Simulation summary

A Si atom (bonded to 3 Si at 2.38 to 2.41 Å; 0.0 Å from the defect's centre; 0.5 Å into the Si0.75Ge0.25 from the interface) at a Si dangling bond (backed by three Si) (charge -1; 0.5 Å into the Si0.75Ge0.25 from the interface) in a stack of film of SiO$_{2}$ on (001) Si$_{0.75}$Ge$_{0.25}$ fully strained to Si was studied in r2SCAN ΔSCF on HSE06 geometries (remark: atoms' shifts narrowly missed their lab check; one small model of the interface; the alloy is an ordered stand-in; the frozen core made Si's shifts 12% too large in test molecules), where its Si 2p CLS vs. the mean BE in the defect-free Si$_{0.75}$Ge$_{0.25}$ interior equals -1.36 eV.
the 8-formula-unit perovskite BaZrO$_{3}$ cell containing 1 In and 1 Ta in place of Zr atoms (most stable configuration found, fully relaxed, P$\bar{1}$ symmetry, pseudocubic a ≤ b ≤ c) was studied in PBEsol on r2SCAN+rVV10 geometries (remark: not checked against measurements; its symmetry isn't settled), where its mean O Born charge Z* parallel to a equals -2.89 e, its average Born dynamical charge of O along b equals -2.89 e and its mean cc component of the Born effective charge tensor of O equals -2.89 e.